Computed values

alpha-quartz SiO2, Hf–Li defect pair (Hf(Si)–Li(i)), charge +1, atom: Li with 4 O at 1.98 to 1.99 Å and 1 Si at 2.59 Å, part of the defect
functional: r2SCAN ΔSCF
remark: such values missed their lab check, which had only other elements
Li 1s core-level binding energy shift relative to interstitial Li in charge state +1: -0.20 eV
Li 1s initial-state CLS vs. Li_i (q = +1): -0.16 eV
final-state relaxation contribution to the Li 1s BE shift (reference: Li interstitial at charge +1): -0.04 eV

Ga1 N1, As–Li defect pair (As(N)–Li(i)), charge +1, atom: Li with 3 N at 1.98 to 2.00 Å, 6 Ga at 2.35 to 2.45 Å and 1 As at 2.56 Å, part of the defect
functional: PBEsol ΔSCF on r2SCAN geometries
remark: such values missed their lab check, which had only other elements
Li 1s XPS chemical shift vs. Li on the Ga site (q = -2): 3.59 eV

As1 Ga1, Si–Li defect pair (Si(As)–Li(i)), charge 0, atom: Li with 1 Si at 2.46 Å, 3 As at 2.52 Å and 6 Ga at 2.80 to 2.91 Å, part of the defect
functional: r2SCAN ΔSCF
remark: such values missed their lab check, which had only other elements; one k-point can split like atoms by about 0.3 eV
Li 1s XPS chemical shift vs. Li on the Ga site (q = -2): 2.62 eV
Li 1s BE shift due to initial-state effects, relative to the Li-on-Ga defect at q = -2: 2.55 eV
final-state component of the Li 1s CLS (vs. Li_Ga with q = -2): 0.07 eV

MgO [Fm-3m], Li on Mg's site next to interstitial H, charge 0, atom: Li with 1 H at 1.74 Å and 5 O at 1.85 to 2.31 Å, part of the defect
functional: HSE06 ΔSCF on r2SCAN geometries
remark: such values missed their lab check, which had only other elements
Li 1s XPS chemical shift vs. Li on the Mg site (q = -1): 0.54 eV

monoclinic Ga2O3, Zn–Li defect pair (Zn(Ga)–Li(i)), charge 0, on the Ga site with 6 O at 1.94 to 2.07 Å, atom: Li with 4 O at 1.81 to 2.11 Å, 1 Zn at 2.25 Å and 1 Ga at 2.33 Å, part of the defect
functional: PBEsol ΔSCF on r2SCAN geometries
remark: such values missed their lab check, which had only other elements
Li 1s XPS chemical shift vs. Li on the Ga site (q = -2): 1.25 eV